formula, system, theory, remark, result
5-layer stack of H-MoTe2 in AbA BcB AbA BcB AbA stacking, "sites lettered from the bottom, anions in capitals", HSE06 on r2SCAN+rVV10 geometries, not checked against measurements, calculated band gap Eg 1.34 eV
polar orthorhombic HfO2 (space group Pca2₁), "(011) film at -2% biaxial strain, uniform polarization reversal with oxygen crossing the cation planes, through Pbcm", HSE06 on r2SCAN+rVV10 geometries, -, calculated band gap Eg (at the transition state) 6.00 eV
rock salt Ga0.75Sc0.25N with In on 4.17% of the cation sites, "stress-free, one quasi-random Ga34Sc12In2N48 cell", DFT (PBEsol), the same calculation in HSE06 missed its lab check, calculated band gap Eg (counting any defect levels) 1.33 eV
rock-salt AlN doped with 4.17 at.% Gd (cation basis), "stress-free, one quasi-random Al46Gd2N48 cell", HSE06 on r2SCAN+rVV10 geometries, this method missed its lab check; 4f levels left out, calculated band gap Eg (counting any defect levels) 5.10 eV
"TiO2 (anatase, 8 f.u.) with Y on 2 of the Ti sites and 2 H in interstitial positions", "lowest arrangement found, stress-free, space group P1", DFT (PBEsol), not checked against measurements; the anatase cell is partly reconstructed, calculated band gap Eg 2.46 eV
tetragonal P42/nmc phase of ZrO2 in which cerium replaces 12.5% of the cations and fills consecutive cation planes normal to the polar phase's a axis one at a time, "stress-free, Zr28Ce4O64 cell", DFT (r2SCAN), not checked against measurements, calculated band gap Eg (counting any defect levels) 2.51 eV
In-doped zinc-blende GaN (50% of cations replaced), "stress-free, one quasi-random Ga24In24N48 cell", DFT (PBEsol), the same calculation in HSE06 missed its lab check, calculated band gap Eg (counting any defect levels) 0.39 eV
perovskite SrTiO3/BaTiO3 (111) superlattice, "1 and 1 cation planes in turn, stress-free, space group R3m", DD-PBE0 on r2SCAN+rVV10 geometries, not checked against measurements, calculated band gap Eg 3.60 eV